DFT results

We ran DFT (PBE) on TaNbO5 [Pmm2] and found that its average electron effective mass is 0.58 mₑ.
We ran r2SCAN meta-GGA on Ca3BaS [Pm-3m] and found that its density of electronic states g(E) within roughly 0.2 eV on either side of the Fermi level is 0.635 states/eV per atom.